compound & case & functional & remark & d_O–O [angstrom] & wavenumber of the highest harmonic normal mode of the defect in a frozen host [cm⁻¹] & average Bader effective charge of the O in question [e] \\
\hline
amorphous InGaZnO₄ containing an O_i defect & charge 0, as a peroxide ion, with O bonded to In at 2.16 Å, In at 2.40 Å, and O bonded to Ga at 1.86 Å, In at 2.24 Å & DFT (r2SCAN) & a learned potential made the glass; the holes would rather be in the valence band & 1.485 & 874 & -0.69 \\